Computed values

Calculations on trigonal WV2Se4Te2 (P3m1, #156) (non-spin-polarized) with rev-vdW-DF2 yield a unit-cell edge length a of 3.385 Å, a length of lattice vector c of 20.16 Å, a ρ of 7.112 g cm⁻³ and a mean nearest-neighbor separation of 2.576 Å.